r2SCAN predicts that the (As(Si) + N(i)) complex in Si-I (charge 0, Cs symmetry, local vibrational mode: the 2nd highest of 3) has a mode kinetic energy fraction on the defect N of 0.52, a kinetic energy distribution (KED) fraction for one silicon atom 1.73 Å from the defect's nitrogen of 0.31, a kinetic energy distribution (KED) fraction for one silicon atom 1.71 Å from the defect's nitrogen of 0.14 and an angle of the mode eigenvector to a ⟨111⟩ axis at the defect's nitrogen atom of 19 deg.
r2SCAN predicts that Fe on Ga's site next to interstitial H in wurtzite GaN (P63mc) (charge 0, Cs symmetry, local vibrational mode: the 2nd highest of 4, a bend or wag of H across its bond to N) has a mode kinetic energy fraction on the defect H of 0.86, a fraction of the mode's kinetic energy on one N atom 1.03 Å from the defect H atom of 0.11 and an inclination to the c axis of the motion of the hydrogen atom in the defect of 19 deg.
r2SCAN predicts that the (H(i) + O(i)) complex in α-Al2O3 (No. 167) (charge +1, C1 symmetry, local vibrational mode: the 4th highest of 4, mainly a stretch of O-O) has a mode kinetic energy fraction on the defect O of 0.49, a mode kinetic energy fraction on O at 1.45 Å from the defect's O of 0.47 and an inclination to the c axis of the motion of the oxygen atom in the defect of 52 deg.
r2SCAN gives the (C(Si) + F(O)) complex in alpha-quartz SiO2 (charge -1, C1 symmetry, local vibrational mode: the 3rd highest of 3, in a phonon gap) a fraction of the mode's kinetic energy on one O atom 1.46 Å from the defect C atom of 0.38, a mode kinetic energy fraction on the defect C of 0.25, a fraction of the mode's kinetic energy on a nearby Si atom of 0.22, a fraction of the mode's kinetic energy on one O atom 1.42 Å from the defect C atom of 0.03, a fraction of the mode's kinetic energy on one O atom 1.40 Å from the defect C atom of 0.02 and an inclination to the c axis of the motion of the carbon atom in the defect of 51 deg.
r2SCAN predicts that Mg(Si) in 4H-SiC (No. 186) (4H polytype, charge -2, C3v symmetry, local vibrational mode: the highest of 4, mostly of atoms other than the defect's Mg, 2-fold degenerate) (remark: may lie within the host's longitudinal optical band) has a mode KE fraction on one C at 2.08 Å from defect Mg (max. of 3 values) of 0.20, a 2nd highest kinetic energy distribution (KED) fraction among the 3 carbon atoms 2.08 Å from the defect's magnesium of 0.18, a fraction of the mode's kinetic energy on a C atom 2.08 Å from the defect's Mg atom (3rd largest fraction among 3 such atoms) of 0.17 and a kinetic energy distribution (KED) fraction for one carbon atom 2.09 Å from the defect's magnesium of 0.04.
r2SCAN predicts that the (Sn(Hf) + H(i)) complex in monoclinic HfO2 (charge +1, C1 symmetry, local vibrational mode: the highest of 2, mainly a stretch of O-H) has a mode kinetic energy fraction on the defect H of 0.94 and a fraction of the mode's kinetic energy on one O atom 0.98 Å from the defect H atom of 0.06.
r2SCAN predicts that the (Al(Zn) + O(i)) complex in monoclinic ZnGaInO4 (No. 10) (Ga and Zn ordered in rows, charge +1, C1 symmetry, local vibrational mode: the 3rd highest of 4) (remark: may lie within the host's longitudinal optical band) has a mode kinetic energy fraction on the top contributor of 3 nearby O atoms of 0.17, a squared amplitude of the normalised mass-weighted eigenvector on a nearby O atom (2nd largest value among 3 such atoms) of 0.16, a mode kinetic energy fraction on the defect O of 0.14, a fraction of the mode's kinetic energy on one O atom 1.82 Å from the defect Al atom of 0.10, a fraction of the mode's kinetic energy on one O atom 1.83 Å from the defect Al atom of 0.10 and a squared amplitude of the normalized mass-weighted eigenvector on a nearby O atom (3rd largest value among 3 such atoms) of 0.07.